DFT results

formula, space group, functional, result, experimental value
antiferroelectric NaCN, Pmmn, DFT-r2SCAN, formation energy -0.29 eV/atom, "NaCN (Fm-3m): formation enthalpy = -89.79 kJ/mol, or -0.3102 eV/atom (298 K)"
MoTc3Al2B4, Amm2, DFT-r2SCAN, volume 10.6 Å³/atom, -
Zn3Se2Br2, P-4m2, "r2SCAN+rVV10, averaged at 300 K", mean hole mass 0.97 mₑ, -
Zr3Mo2TeS9, P312, r2SCAN+rVV10, volume 22.3 Å³/atom, -
NaSi2N3, Cmc21, DFT-HSE06, theoretical least direct gap 5.84 eV; density 3.19 g/cm³; energy above competing phases -126 meV/atom, -
Zr2InC MAX phase, P63/mmc, DFT-PBEsol, net magnetic moment 0.00 μB/atom, -
Mn2RuRh, Fm-3m, DFT-r2SCAN, largest atomic moment 3.63 μB; magnetisation 0.00 T; size of the spin polarisation at Fermi level 0.0 %; lead of parallel spins over the best other order -13 meV per magnetic atom, -
PtTl2, I4/mcm, DFT-PBEsol, formation energy -0.08 eV/atom, -
Cs3P11, R32, DFT-r2SCAN, density 2.56 g/cm³; energy above competing phases 42 meV/atom; cohesive energy 3.19 eV/atom, -
BeAs, F-43m, r2SCAN+rVV10, net magnetic moment 0.00 μB/atom, -
Li3(NO2)(NO3)2, P1, r2SCAN+D4, net magnetic moment 0.00 μB/atom, -
NaBiF4 (sodium bismuth tetrafluoride), P3, HSE06 with spin-orbit coupling, spin splitting at the conduction edge in HSE06 101 meV, -